{"compound": "Lu2Mn3NiSi4", "space_group": "C222", "method": "PBEsol", "net spin moment [μB per atom]": 0.44}
{"compound": "V3GaC2", "space_group": "#194", "method": "vdW-DF-cx", "calculated bandgap energy [eV]": 0.00}
{"compound": "Sc3Bi2Se", "space_group": "#71", "method": "r2SCAN", "lowest zone-center optical phonon frequency (negative if imaginary) [1/cm]": 52.39}
{"compound": "LiHgN", "space_group": "#160", "method": "PET-OMat-S (machine-learned potential)", "lowest zone-center optical phonon frequency (negative if imaginary) [1/cm]": 19.91}
{"compound": "YCu2Si2", "space_group": "#139", "method": "r2SCAN", "mass density [g/cc]": 5.797, "mean nearest-neighbour distance [Å]": 2.496, "unit-cell edge length a [Å]": 3.966, "unit cell dimension c [Å]": 9.913, "mean Cu-site bond distance (CN = 4) [Å]": 2.374}
{"compound": "AlBP2", "space_group": "#115", "method": "PBEsol", "volume per atom [Å³ per atom]": 15.7}
{"compound": "Ca2ZnO2ClBr", "space_group": "#107", "method": "GAM", "orientationally averaged effective hole mass (harmonic average) [m_e]": 0.789, "shear modulus (VRH average) [GPa]": 20.80, "Young's modulus (Voigt–Reuss–Hill average) [GPa]": 52.01, "C11 [GPa]": 124.3, "C12 [GPa]": 68.78}
{"compound": "Cs2HfCl4Br2", "space_group": "#12", "method": "HSE06", "lowest zone-center optical phonon frequency (negative if imaginary) [1/cm]": 29.48}
{"compound": "Y2Mn2CSi2", "space_group": "#12", "system": "at 1.5 GPa", "method": "r2SCAN", "unit-cell edge length a [Å]": 10.55, "unit cell dimension b [Å]": 3.827, "unit cell dimension c [Å]": 6.884, "mass density [g/cc]": 5.357, "mean nearest-neighbour distance [Å]": 2.198, "mean first-shell distance ⟨R⟩ for the Mn site [Å]": 1.846}
{"compound": "WCo2Ni", "space_group": "#139", "method": "PBEsol", "near-Fermi-level density of states (DOS, window half-width ≈ 0.2 eV) [states/eV per atom]": 1.177, "average vF [10⁵ m/s]": 2.194, "shear modulus (VRH average) [GPa]": 135.8, "Young's modulus (Voigt–Reuss–Hill average) [GPa]": 353.4, "C11 [GPa]": 406.9, "C12 [GPa]": 239.5}
{"compound": "TiTaAlN", "space_group": "#187", "method": "r2SCAN", "unit-cell edge length a [Å]": 2.988, "unit cell dimension c [Å]": 13.90, "mass density [g/cc]": 8.338, "mean nearest-neighbour distance [Å]": 2.287}
{"compound": "Y2GaSi2", "space_group": "Immm", "method": "r2SCAN", "unit-cell edge length a [Å]": 4.045, "unit cell dimension b [Å]": 5.863, "unit cell dimension c [Å]": 8.624, "mass density [g/cc]": 4.931, "mean nearest-neighbour distance [Å]": 2.688}
{"compound": "Al4N2AsSb", "space_group": "Pmm2", "method": "PBEsol", "ΔEf [eV/atom]": -0.46}
{"compound": "SnPb2SiO8", "space_group": "#12", "method": "HSE06", "calculated bandgap energy [eV]": 1.33}
{"compound": "SrAuLiSi2", "space_group": "I-4m2", "method": "WC", "near-Fermi-level density of states (DOS, window half-width ≈ 0.2 eV) [states/eV per atom]": 0.334}
{"compound": "Ta2WO8", "space_group": "Cm", "system": "+2.25% biaxial strain in the (001) plane", "method": "PBEsol", "unit-cell edge length a [Å]": 21.09, "unit cell dimension b [Å]": 3.882, "unit cell dimension c [Å]": 3.853, "mass density [g/cc]": 7.094, "mean nearest-neighbour distance [Å]": 1.919, "out-of-plane strain normal to (001) [%]": -0.584}